Calculations on rhombohedral Ru₃Si₇Y (R-3c) with r2SCAN meta-GGA yield a λ_dip (reflectance) of 730 nm and a dip reflectance of 36 %.
With r2SCAN meta-GGA, we obtain for monoclinic C₂Cl₃La₆N (C2/m) a λ_dip (reflectance) of 520 nm and a dip reflectance of 16 %.
With r2SCAN meta-GGA, we obtain for cubic Mn₅NiS₈ (F-43m) a λ_dip (reflectance) of 740 nm and a dip reflectance of 27 %.
With r2SCAN meta-GGA, we obtain for hexagonal AuB₂Nb₄Sn (P-6m2) a λ_dip (reflectance) of 570 nm and a dip reflectance of 47 %.
With r2SCAN meta-GGA, we obtain for Ce6Mg23As (Fm-3m) a λ_dip (reflectance) of 530 nm and a dip reflectance of 58 %.
With r2SCAN meta-GGA, we obtain for orthorhombic GeHfSc₃Si₇ (Pmm2) a λ_dip (reflectance) of 460 nm and a dip reflectance of 48 %.
With r2SCAN meta-GGA, we obtain for tetragonal La₅PdRu₂ (I4/mcm) a λ_dip (reflectance) of 410 nm and a dip reflectance of 53 %.
Calculations on orthorhombic Co₃Fe (Imma) with r2SCAN meta-GGA yield a λ_dip (reflectance) of 630 nm and a dip reflectance of 50 %.
With r2SCAN meta-GGA, we obtain for rhombohedral AgAu₂Ca₄Pt (R-3m) a λ_dip (reflectance) of 670 nm and a dip reflectance of 51 %.
Calculations on orthorhombic Ag₅SbY₆ (Immm) with r2SCAN meta-GGA yield a λ_dip (reflectance) of 430 nm and a dip reflectance of 38 %.
Calculations on PtCuZn2 (I4/mmm) with r2SCAN meta-GGA yield a λ_dip (reflectance) of 410 nm and a dip reflectance of 38 %.
Calculations on hexagonal CGaTaTi (P6₃mc) with r2SCAN meta-GGA yield a λ_dip (reflectance) of 520 nm and a dip reflectance of 45 %.
With r2SCAN meta-GGA, we obtain for Hf2CoRh (P4/mmm) a λ_dip (reflectance) of 520 nm and a dip reflectance of 40 %.
With r2SCAN meta-GGA, we obtain for SrPdCu2Ga4 (R-3m) a λ_dip (reflectance) of 410 nm and a dip reflectance of 43 %.
With r2SCAN meta-GGA, we obtain for orthorhombic VZn (Cmme) a λ_dip (reflectance) of 600 nm and a dip reflectance of 52 %.
With r2SCAN meta-GGA, we obtain for monoclinic Cu₇Ga₃Y₂ (P2/m) a λ_dip (reflectance) of 500 nm and a dip reflectance of 40 %.
With r2SCAN meta-GGA, we obtain for MnPd2Cu (Fm-3m) a λ_dip (reflectance) of 440 nm and a dip reflectance of 47 %.
With r2SCAN meta-GGA, we obtain for cubic AlNiPtZr (F-43m) a λ_dip (reflectance) of 730 nm and a dip reflectance of 30 %.
Calculations on hexagonal AlCNbZr (P6₃mc) with r2SCAN meta-GGA yield a λ_dip (reflectance) of 520 nm and a dip reflectance of 44 %.
Calculations on Ba2Pt4Ge3Bi (P-4m2) with r2SCAN meta-GGA yield a λ_dip (reflectance) of 670 nm and a dip reflectance of 54 %.
Calculations on Sr3PdP4 (Immm) with r2SCAN meta-GGA yield a λ_dip (reflectance) of 450 nm and a dip reflectance of 27 %.
Calculations on cubic InIrRhTi (F-43m) with r2SCAN meta-GGA yield a λ_dip (reflectance) of 520 nm and a dip reflectance of 43 %.
With r2SCAN meta-GGA, we obtain for orthorhombic Ga₄PdRuSc₂ (Amm2) a λ_dip (reflectance) of 540 nm and a dip reflectance of 46 %.
With r2SCAN meta-GGA, we obtain for hexagonal Ag₅Se (P-62m) a λ_dip (reflectance) of 480 nm and a dip reflectance of 44 %.